Computed values

At the r²SCAN level, SrCa2WN4 in Pmn21 shows a C11 of 142 GPa, a C12 of 97.9 GPa, a C13 of 80.7 GPa, a C22 of 123 GPa, a C23 of 62.5 GPa and a C33 of 82.4 GPa.
According to r2SCAN+rVV10, Sn4SeS3 in Pm has a C46 of 0.2 GPa.
According to r²SCAN, Au2GaBi in Pmmn has a C11 of 96.9 GPa, a C12 of 68.3 GPa, a C13 of 78.6 GPa, a C22 of 154 GPa, a C23 of 75.7 GPa and a C33 of 99.6 GPa.
According to r²SCAN, Sr5V2N6 in C2/c has a C44 of 44.2 GPa, a C55 of 43.0 GPa, a C66 of 38.4 GPa, a C15 of -2.9 GPa, a C25 of 0.0 GPa and a C35 of -21.4 GPa.
According to r²SCAN, Bi3ScCr2O12 in C2/c has a C44 of 32.9 GPa, a C55 of 31.1 GPa, a C66 of 44.1 GPa, a C15 of -17.1 GPa, a C25 of -4.7 GPa and a C35 of -18.8 GPa.
At the r²SCAN level, Mg6Ni5Rh in Cmmm shows a C11 of 193 GPa, a C12 of 29.6 GPa, a C13 of 83.8 GPa, a C22 of 192 GPa, a C23 of 84.0 GPa and a C33 of 141 GPa.
According to r²SCAN, CaRh6In5 in Cmmm has a C11 of 252 GPa, a C12 of 88.1 GPa, a C13 of 113 GPa, a C22 of 249 GPa, a C23 of 113 GPa and a C33 of 222 GPa.
According to r²SCAN, BaAg3Si2 in C2/m has a C44 of 30.2 GPa, a C55 of 42.8 GPa, a C66 of 31.0 GPa, a C15 of -15.0 GPa, a C25 of -0.3 GPa and a C35 of 0.5 GPa.
According to r²SCAN, Cu7GaAl4 in P-1 has a C11 of 228 GPa, a C12 of 86.6 GPa, a C13 of 90.3 GPa, a C22 of 245 GPa, a C23 of 76.7 GPa and a C33 of 262 GPa.
According to r²SCAN, CuAgZn2 in P4/mmm has a C11 of 148 GPa, a C12 of 102 GPa, a C13 of 112 GPa, a C33 of 129 GPa, a C44 of 75.1 GPa and a C66 of 67.2 GPa.
According to r²SCAN, Sc6Al2ON in Fm-3m has a C11 of 225 GPa, a C12 of 55.7 GPa and a C44 of 87.5 GPa.
According to r²SCAN, La2AuIn2 in C2/m has a C46 of 3.2 GPa.
At the r²SCAN level, YMnInS3 in Cmcm (remark: elastically unstable) shows a C44 of -2.8 GPa, a C55 of 31.0 GPa and a C66 of 13.5 GPa.
At the r²SCAN level, Y2Ir3AuSi4 in P-4m2 shows a C11 of 239 GPa, a C12 of 114 GPa, a C13 of 151 GPa, a C33 of 268 GPa, a C44 of 67.9 GPa and a C66 of 3.5 GPa.
At the r2SCAN+U level, SrMn(SO4)2 in R-3 shows a C11 of 120 GPa, a C12 of 47.8 GPa, a C13 of 43.2 GPa, a C33 of 80.5 GPa, a C44 of 40.7 GPa and a C14 of 9.7 GPa.
At the r²SCAN level, Sc4Hf in Cmmm shows a C44 of 25.6 GPa, a C55 of 39.6 GPa and a C66 of 43.4 GPa.
At the r2SCAN+U level, Bi2ScCrO6 in P21/c shows a C44 of 91.6 GPa, a C55 of 81.7 GPa, a C66 of 84.0 GPa, a C15 of 2.5 GPa, a C25 of -0.6 GPa and a C35 of -2.0 GPa.
At the r2SCAN+rVV10 level, C3H8N10O4 in P-1 shows a C24 of -3.1 GPa, a C25 of 1.9 GPa, a C26 of -4.1 GPa, a C34 of -10.2 GPa, a C35 of 5.6 GPa and a C36 of -3.9 GPa.
According to r2SCAN+rVV10, C12H24AgI3S6 in C2/m has a C44 of 7.0 GPa, a C55 of 5.1 GPa, a C66 of 7.2 GPa, a C15 of 3.0 GPa, a C25 of -1.0 GPa and a C35 of -1.2 GPa.
At the r²SCAN level, CaMg5Ga2 in Immm shows a C11 of 66.5 GPa, a C12 of 23.8 GPa, a C13 of 33.7 GPa, a C22 of 101 GPa, a C23 of 13.4 GPa and a C33 of 76.5 GPa.
According to r²SCAN, V5Si3 in I4/mcm has a C11 of 431 GPa, a C12 of 112 GPa, a C13 of 103 GPa, a C33 of 381 GPa, a C44 of 109 GPa and a C66 of 134 GPa.
At the r²SCAN level, TiBi2 in Fddd shows a C11 of 124 GPa, a C12 of 55.2 GPa, a C13 of 45.6 GPa, a C22 of 117 GPa, a C23 of 57.4 GPa and a C33 of 152 GPa.
At the r2SCAN+rVV10 level, C4H6BF4LiO2 in P212121 shows a C44 of 1.8 GPa, a C55 of 8.0 GPa and a C66 of 5.0 GPa.
According to r2SCAN+U, NaFe3(SO4)2(OH)6 in C2 has a C11 of 79.7 GPa, a C12 of 33.0 GPa, a C13 of 33.2 GPa, a C22 of 146 GPa, a C23 of 42.6 GPa and a C33 of 134 GPa.